DFT results

r2SCAN+rVV10 run on Cs2PdSe2 (Immm) finished: formation energy = -1.1 eV/atom
r2SCAN+U+rVV10 run on Cs2PbNiCl6 (Fm-3m) finished: formation energy = -1.7 eV/atom
r2SCAN meta-GGA run on ZrTaRu (Cmcm) finished: formation energy = -0.5 eV/atom
r2SCAN meta-GGA run on B4FeGd (No. 55) finished: formation energy = -0.5 eV/atom